Task: estimate the r2SCAN+rVV10 result for the reaction O-H* + SiCl4 + NMe3 → O-SiCl3* + NMe3·HCl (first ligand exchange) on OH-terminated α-cristobalite SiO₂(101) with 4.9 OH nm⁻² as single silanols (1.63 nm² supercell) (remark: this method missed its lab check on barriers; a lower path may exist).
Answer: Ea (from the adsorbed state) 0.74 eV, transition-state energy relative to the separated reactants -0.60 eV, backward activation energy from the adsorbed product complex 1.99 eV and overall energy barrier including desorption (largest rise from any state to a subsequent one) 1.40 eV